Computed values

the gas-phase reaction [LuEt3]2 → 2 LuEt3 by a collision-limit estimate on ωB97M-V//PBE0-D3(BJ) (remark: not checked against measurements) -> upper-bound log10 k(p→∞) at 200 °C, with k in s⁻¹ -5.7, upper-bound log10 k(p→∞) at 300 °C, with k in s⁻¹ -1.3, upper-bound log10 k(p→∞) at 400 °C, with k in s⁻¹ 1.8